formula & space group & system & functional & remark & result \\
\hline
4H-SiC & - & Ga_C, on the 2b site with 4 Si neighbours at a mean 1.88 Å, in the growth that favours it most, with chemical potentials relative to the elements of 0 eV for Ga and -0.59 eV for C & r2SCAN with HSE06 band edges & not converged with the cell's size; an unsure finite-size correction; not checked against measurements & formation energy with Fermi level at valence band top (charge +3) 3.86 eV \\
cubic BAs & F-43m & interstitial Ni, in the growth that favours it most, with chemical potentials relative to the elements of -0.82 eV for Ni & r2SCAN with HSE06 band edges & a lower state may be missing; the defect may not keep this charge in a larger cell; not checked against measurements & formation energy with Fermi level at valence band top (charge +2) 4.04 eV \\
2H-MoSe2 & - & Ta_i, in the growth that favours it most, with chemical potentials relative to the elements of -0.58 eV for Ta & r2SCAN+rVV10 with HSE06 band edges & a lower state may be missing; an unsure finite-size correction; not checked against measurements & formation energy with Fermi level at valence band top (charge +5) 3.73 eV; formation energy with Fermi level at valence band top (charge +4) 3.28 eV \\
ordered Hf0.5Zr0.5O2 & P21 & C_Zr, an ordered alloy, with the pure elements as reservoirs & hybrid DFT (HSE06) & a hybrid suits this metal reservoir poorly; not checked against measurements & formation energy with Fermi level at valence band top (charge -3) 22.48 eV; formation energy with Fermi level at valence band top (charge -4) 27.71 eV \\
ordered Sc0.125Al0.875N & Cm & Ge_Al, an ordered alloy, on the 2a site with 4 N neighbours at a mean 1.91 Å, in the growth that favours it most, with chemical potentials relative to the elements of 0 eV for Ge and -2.23 eV for Al & r2SCAN with HSE06 band edges & the host itself is unstable; the chemical potentials are unsure; not checked against measurements & formation energy with Fermi level at valence band top (charge +1) -2.03 eV; formation energy with Fermi level at valence band top (charge -1) 6.75 eV; formation energy with Fermi level at valence band top (charge -2) 12.10 eV; formation energy with Fermi level in mid gap 0.64 eV \\
anatase TiO2 & I41/amd & Cu_i, in the growth that favours it most, with chemical potentials relative to the elements of 0 eV for Cu & r2SCAN with HSE06 band edges & a lower state may be missing; not checked against measurements & formation energy with Fermi level at valence band top (charge +3) -5.88 eV; formation energy with Fermi level at valence band top (charge +2) -4.38 eV; formation energy with Fermi level at valence band top (charge +1) -1.65 eV; formation energy with Fermi level in mid gap -0.75 eV \\
InN & - & Ge_In, with chemical potentials relative to the elements of -0.1 eV for Ge and 0 eV for In & r2SCAN with HSE06 band edges + a hydrogenic model with r2SCAN's band mass & an unsure finite-size correction; not checked against measurements & formation energy with Fermi level at valence band top (charge 0) -1.03 eV \\
AlAs & - & Ag_i, in the growth that favours it most, with chemical potentials relative to the elements of 0 eV for Ag & r2SCAN with HSE06 band edges & a lower state may be missing; not checked against measurements & formation energy with Fermi level at valence band top (charge +1) 0.89 eV; formation energy with Fermi level at valence band top (charge 0) 2.80 eV; formation energy with Fermi level at valence band top (charge -1) 5.00 eV; formation energy with Fermi level in mid gap 1.93 eV \\
Al7BN8 & Cm & Ta_B, an ordered alloy, with the pure elements as reservoirs & hybrid DFT (HSE06) & a hybrid suits this metal reservoir poorly; not checked against measurements & formation energy with Fermi level at valence band top (charge -2) 10.81 eV \\
sinoite (Si2ON2) & - & Gd_Si, in the growth that favours it most, with chemical potentials relative to the elements of -3.93 eV for Gd and -1.6 eV for Si & r2SCAN with HSE06 band edges + a polaron self-interaction correction & not converged with the cell's size; the guest's 4f shell is frozen; not checked against measurements & formation energy with Fermi level at valence band top (charge 0) 5.69 eV \\
2H-WSe2 & P63/mmc & Sc on W's site, in the growth that favours it most, with chemical potentials relative to the elements of -4.95 eV for Sc and -1.83 eV for W & r2SCAN+rVV10 with HSE06 band edges & the defect may not keep this charge in a larger cell; not checked against measurements & formation energy with Fermi level at valence band top (charge +1) 2.70 eV \\
monoclinic ZrO2 & P21/c & Mg_i, in the growth that favours it most, with chemical potentials relative to the elements of -0.53 eV for Mg & r2SCAN with HSE06 band edges & a lower state may be missing; not checked against measurements & formation energy with Fermi level at valence band top (charge +2) -5.62 eV; formation energy with Fermi level at valence band top (charge 0) 3.94 eV; formation energy with Fermi level in mid gap -0.41 eV \\
beta-MoSi2 & - & Ni_i, in the growth that favours it most, with chemical potentials relative to the elements of -0.6 eV for Ni & r2SCAN with HSE06 band edges & an unsure finite-size correction; a lower state may be missing; the defect may not keep this charge in a larger cell; not checked against measurements & formation energy with Fermi level at valence band top (charge -3) 4.76 eV \\
B-Ta2O5 & - & Gd_Ta, in the growth that favours it most, with chemical potentials relative to the elements of -9.02 eV for Gd and -8.07 eV for Ta & r2SCAN with HSE06 band edges + a polaron self-interaction correction & the guest's 4f shell is frozen; not checked against measurements & formation energy with Fermi level at valence band top (charge -1) 6.16 eV \\
cubic Y2O3 & Ia-3 & Ag on Y's site, on the 8a site with 6 O neighbours at a mean 2.28 Å, in the growth that favours it most, with chemical potentials relative to the elements of 0 eV for Ag and -8.04 eV for Y & r2SCAN with HSE06 band edges & an unsure finite-size correction; not checked against measurements & formation energy with Fermi level at valence band top (charge -4) 18.47 eV \\
zinc-blende GeSi & F-43m & Ni on Si's site, in the growth that favours it most, with chemical potentials relative to the elements of -1.05 eV for Ni and 0 eV for Si & r2SCAN with HSE06 band edges & the defect may not keep this charge in a larger cell; not checked against measurements & formation energy with Fermi level at valence band top (charge -3) 5.89 eV \\
GaP & - & F_i, in the growth that favours it most, with chemical potentials relative to the elements of -3.53 eV for F & r2SCAN with HSE06 band edges & a lower state may be missing; not checked against measurements & formation energy with Fermi level at valence band top (charge +1) 1.64 eV; formation energy with Fermi level at valence band top (charge -1) 2.65 eV; formation energy with Fermi level in mid gap 1.52 eV \\
trigonal LiNbO3 & - & Sb_Nb, in the growth that favours it most, with chemical potentials relative to the elements of -0.16 eV for Sb and -4.88 eV for Nb & r2SCAN with HSE06 band edges & not checked against measurements & formation energy with Fermi level at valence band top (charge 0) 0.21 eV; formation energy with Fermi level in mid gap 0.21 eV \\
CaF2 & Fm-3m & interstitial Ni, in the growth that favours it most, with chemical potentials relative to the elements of 0 eV for Ni & r2SCAN with HSE06 band edges & a lower state may be missing; not checked against measurements & formation energy with Fermi level at valence band top (charge +1) -1.42 eV; formation energy with Fermi level at valence band top (charge 0) 5.58 eV; formation energy with Fermi level at valence band top (charge -2) 21.88 eV; formation energy with Fermi level in mid gap 3.30 eV \\
ferroelectric orthorhombic HfO2 & - & Cr_Hf, in the growth that favours it most, with chemical potentials relative to the elements of -4.49 eV for Cr and -9.15 eV for Hf & r2SCAN with HSE06 band edges & not checked against measurements & formation energy with Fermi level at valence band top (charge -4) 19.64 eV; formation energy with Fermi level in mid gap 0.41 eV \\
alpha-Sb2Te3 & - & Ta_Sb, in the growth that favours it most, with chemical potentials relative to the elements of -0.84 eV for Ta and 0 eV for Sb & r2SCAN+rVV10 with HSE06 band edges & an unsure finite-size correction; not checked against measurements & formation energy with Fermi level at valence band top (charge +2) 0.56 eV; formation energy with Fermi level at valence band top (charge +1) 0.86 eV; formation energy with Fermi level at valence band top (charge 0) 1.29 eV; formation energy with Fermi level in mid gap 0.99 eV \\
MgAl2O4 spinel & Fd-3m & Cl_i, in the growth that favours it most, with chemical potentials relative to the elements of -1.2 eV for Cl & r2SCAN with HSE06 band edges & a lower state may be missing; not converged with the cell's size; not checked against measurements & formation energy with Fermi level at valence band top (charge +2) 3.22 eV; formation energy with Fermi level at valence band top (charge +1) 4.03 eV \\
tetragonal PbTiO3 & P4mm & Ge on Pb's site, in the growth that favours it most, with chemical potentials relative to the elements of -0.16 eV for Ge and 0 eV for Pb & r2SCAN with HSE06 band edges & not checked against measurements & formation energy with Fermi level at valence band top (charge +2) -0.89 eV; formation energy with Fermi level at valence band top (charge +1) 0.01 eV; formation energy with Fermi level at valence band top (charge 0) 0.96 eV; formation energy with Fermi level in mid gap 0.96 eV \\
ZnInGaO4 & R3m & As_O, on the 3a site with 1 Ga + 3 Zn neighbours at a mean 1.98 Å, in the growth that favours it most, with chemical potentials relative to the elements of 0 eV for As and -2.57 eV for O & r2SCAN with HSE06 band edges & not checked against measurements & formation energy with Fermi level at valence band top (charge +2) -0.44 eV; formation energy with Fermi level at valence band top (charge 0) 3.46 eV; formation energy with Fermi level at valence band top (charge -1) 6.09 eV \\